DFT results

Formula, Symmetry, System, Theory, Remark, Result
rutile TiO2, -, "Os incorporated on the Ti sublattice, M_tot = 1 μ_B at q = -1, M_tot = 0 μ_B at q = -2", HISS, the spin is unsure; a lower electronic state was found; depends on the cell's size; such values missed their lab check, structural relaxation energy of the q = -1 state from the atomic positions of the q = -2 state 0.65 eV; dimensionless Huang–Rhys coupling constant S for the defect relaxing in charge state -1 from its charge -2 geometry 18; effective harmonic phonon energy of the q = -1 potential energy curve in the -1/-2 configuration coordinate diagram 25 meV; structural relaxation energy of the q = -2 state from the atomic positions of the q = -1 state 0.53 eV; dimensionless Huang–Rhys coupling constant S for the defect relaxing in charge state -2 from its charge -1 geometry 14; effective harmonic phonon energy of the q = -2 potential energy curve in the -1/-2 configuration coordinate diagram 25 meV
diamond cubic Si, Fd-3m, Ba on Si's site, DD-RSH-CAM, "not converged with the cell's size; unreliable, as a larger cell changes the relaxation energy greatly", Franck–Condon relaxation energy on electron trapping by the +1 charge state 0.06 eV
cubic diamond (C), -, "Be substitutional adjacent to an O substitutional, M_tot = 1 μ_B at q = -1, M_tot = 0 μ_B at q = -2", r²SCAN, such values missed their lab check, structural relaxation energy of the q = -1 state from the atomic positions of the q = -2 state 0.22 eV; dimensionless Huang–Rhys coupling constant S for the defect relaxing in charge state -1 from its charge -2 geometry 2.9; effective harmonic phonon energy of the q = -1 potential energy curve in the -1/-2 configuration coordinate diagram 76 meV; structural relaxation energy of the q = -2 state from the atomic positions of the q = -1 state 0.18 eV; dimensionless Huang–Rhys coupling constant S for the defect relaxing in charge state -2 from its charge -1 geometry 2.6; effective harmonic phonon energy of the q = -2 potential energy curve in the -1/-2 configuration coordinate diagram 69 meV
ordered Hf0.5Zr0.5O2, "Pc, monoclinic", "Ta incorporated on the Hf sublattice, M_tot = 1 μ_B at q = 0, M_tot = 2 μ_B at q = -1", HISS, such values missed their lab check, structural relaxation energy of the q = 0 state from the atomic positions of the q = -1 state 0.95 eV; dimensionless Huang–Rhys coupling constant S for the defect relaxing in charge state 0 from its charge -1 geometry 16; effective harmonic phonon energy of the q = 0 potential energy curve in the 0/-1 configuration coordinate diagram 55 meV; structural relaxation energy of the q = -1 state from the atomic positions of the q = 0 state 0.87 eV; dimensionless Huang–Rhys coupling constant S for the defect relaxing in charge state -1 from its charge 0 geometry 15; effective harmonic phonon energy of the q = -1 potential energy curve in the 0/-1 configuration coordinate diagram 52 meV
4H-SiC, "P63mc, hexagonal", "F incorporated on the C sublattice adjacent to a vacant C site, both defects at cubic (k) sites of the C sublattice, net magnetic moment 0 μB at q = +1 and 1 μB at q = 0, not the lowest-energy form but a metastable one at q = +1", r²SCAN, such values missed their lab check, structural relaxation energy of the q = +1 state from the atomic positions of the q = 0 state 0.57 eV; structural relaxation energy of the q = 0 state from the atomic positions of the q = +1 state 0.53 eV
wurtzite AlN, "P63mc, hexagonal", "Cl incorporated on the N sublattice, M_tot = 0 μ_B at q = 0, M_tot = 1 μ_B at q = -1", DD-r²SCAN, such values missed their lab check, structural relaxation energy of the q = 0 state from the atomic positions of the q = -1 state 0.81 eV; dimensionless Huang–Rhys coupling constant S for the defect relaxing in charge state 0 from its charge -1 geometry 14; effective harmonic phonon energy of the q = 0 potential energy curve in the 0/-1 configuration coordinate diagram 48 meV; structural relaxation energy of the q = -1 state from the atomic positions of the q = 0 state 0.74 eV; dimensionless Huang–Rhys coupling constant S for the defect relaxing in charge state -1 from its charge 0 geometry 13; effective harmonic phonon energy of the q = -1 potential energy curve in the 0/-1 configuration coordinate diagram 49 meV